| crystal | space group | theory | elongation of the equilibrium shape | flatness of the equilibrium shape | share of the equilibrium shape on its main form of face [%] | mean surface energy of the equilibrium shape [J/m²] | formation energy of a 5 nm particle [eV per atom] | sphericity of the equilibrium shape |
|---|---|---|---|---|---|---|---|---|
| BaMg2O3 | Immm | r2SCAN meta-GGA | 1.159 | 1.06 | 25 | 1.09 | -2.740 | 0.93 |